First-principles data

Pb3P2Se6 [P-3], +2% uniaxial strain parallel to [1-100] by PBEsol => mh* (harmonic average over directions) 0.280 m_e, strain energy 0.617 meV atom⁻¹, longitudinal stress in uniaxial tension (+) or compression (−) 0.363 GPa
CsTlZn2Sb2 [P-3m1] by MACE-MPA-0 (machine-learned potential) => mean atomic volume 34 Å3/atom
InGaS3 [P6_1], under 4.5 GPa by HSE06 => relative volume change -10.69 %
SrScF5 [Immm] by HSE06+BSE => binding energy of the lowest zero-momentum exciton 3.059 eV, lowest bright exciton energy 6.713 eV, index of refraction n at a wavelength of 589 nm accounting for electron-hole attraction 1.490
Sr2SnBr8 [C2/m] by PET-MAD-S 1.6+D3(BJ) (machine-learned potential) (remark: without LO-TO splitting) => highest phonon wavenumber at q = 0 (without LO–TO splitting) 251 cm-1
AuAl2S3I [Cm] by mBJ => conduction-band effective mass 0.29 m_e
IrCuZnGa [I-4m2], biaxially strained by +2.4% in the (001) plane by r2SCAN => mean atomic volume 13 Å3/atom
Cs4KCuO2Se [P4/mmm] by SevenNet-l3i5 (machine-learned potential) => Hill shear modulus 7.56 GPa, isotropic Young's modulus in the Voigt–Reuss–Hill (VRH) scheme 20.13 GPa, C11 33.18 GPa, C12 10.53 GPa, C13 12.04 GPa, C33 44.47 GPa